DFT results

yttrium molybdate [No. 15]; r2SCAN; electric field gradient (EFG) Vzz at yttrium nuclei: -2.07 ×10²¹ V/m²; electric field gradient asymmetry η at the yttrium nucleus: 0.39
hafnium(IV) oxide [No. 137]; r2SCAN shifted to the HSE06 gap; ordinary refractive index at 589 nm: 2.17; refractive index nc at 589 nm: 2.07 [experiment: HfO2 (phase not stated): refractive index 2.08 (at 600 nm, 298 K), refractive index 1.95 (infrared)]
cubic Rb2KYF6; r2SCAN; electron effective mass m*: 0.54 mₑ
Ni2Fe3Sb(PO4)6 [No. 146]; r2SCAN+U; electric field gradient (EFG) Vzz at antimony nuclei: -0.07 ×10²¹ V/m²; electric field gradient asymmetry η at the antimony nucleus: 0.00; unsigned quadrupole coupling constant (QCC) of Sb: 0.916 MHz; highest zero-field quadrupole resonance frequency of the Sb nuclei: 0.275 MHz
W2Mn2Fe2GaAl [No. 115]; r2SCAN; optical absorption per unit volume of a small spherical particle in water between 400 and 700 nm: 11 μm²/μm³; optical absorption per unit volume of a small spherical particle in water between 700 and 1350 nm: 4.0 μm²/μm³
CaMnNiAs2 [No. 119]; r2SCAN; total magnetic moment per atom: 0.7 μ_B/atom
LaIrGe [No. 194]; r2SCAN; optical absorption per unit volume of a small spherical particle in water between 400 and 700 nm: 17 μm²/μm³; optical absorption per unit volume of a small spherical particle in water between 700 and 1350 nm: 6.8 μm²/μm³
Na3RhPu3S8 [No. 166]; r2SCAN; mean Na Bader volume: 9.4 Å3; mean Rh Bader volume: 14.8 Å3; mean Pu Bader volume: 20.0 Å3; mean S Bader volume: 30.8 Å3
SrTa2V2O11 [No. 8]; r2SCAN; volumetric mass density: 5.09 g/cm3
HfZr2Ni3PdAs4 [No. 6]; r2SCAN; cell volume per atom: 17 Å³ per atom
BaCa6O(PO4)4 [No. 166]; r2SCAN; stiffness coefficient c11: 176 GPa; stiffness coefficient c12: 74.3 GPa; stiffness coefficient c13: 58.1 GPa; stiffness coefficient c33: 163 GPa; stiffness coefficient c44: 52.2 GPa; stiffness coefficient c14: -14.3 GPa
LaAlSe2 [Pm]; r2SCAN; K0: 61 GPa
Y3Rh2 [P4/mbm]; r2SCAN; N(EF): 0.58 per eV per atom
SrAuSn [No. 62]; r2SCAN; ħω_p: 2.38 eV; root-mean-square Fermi velocity: 4.33 ×10⁵ m/s; bulk resistivity × electron mean free path: 42.7 ×10⁻¹⁶ Ω m²; minimum plasma frequency: 1.31 eV; largest principal plasma frequency: 3.00 eV; product of resistivity and electron mean free path along the most favourable axis: 26.3 ×10⁻¹⁶ Ω m²
C10H18Cl2CoN6 [P-1]; r2SCAN+rVV10 shifted to the HSE06 gap; long-wavelength limit of the optical refractive index n∞: 1.66; electronic dielectric constant: 2.76; refractive index at 589 nm: 1.69; long-wavelength Δn: 0.102; birefringence at 589 nm: 0.114; constringence: 37
TlTaSi3O9 [No. 188]; r2SCAN; me* (∥ ab): 19 mₑ; effective mass of electrons along the crystallographic c axis: 1.1 mₑ